Formula; Space group; System; Method; Remark; 3D migration barrier [eV]; Highest transition-state energy among the impurity hops, referenced to the ground-state impurity–vacancy complex [eV]; Binding energy of the solute–vacancy pair (positive values mean binding) [eV]
Ir (iridium); Fm-3m; Al diffusion by exchange with a vacancy, substituting for Ir, as a complex with a vacant Ir site; r²SCAN; not checked against measurements; 2.38; 0.69; -0.06